First-principles data

clean Si(001)-2×1, strained by +3.0% in its plane, neutral In atom on Si's site, 2.51 nm² cell by RPBE//r²SCAN+rVV10 (remark: r2SCAN+rVV10 missed its lab check; a bare dimer is flat rather than buckled in some state; a structure isn't fully relaxed; its electronic state is in doubt; on this stretched face a flat dimer may be lower; the reference has a trapped carrier, so it depends on that one's depth) => E(layer 4, between dimer rows) − E(layer 9) -0.41 eV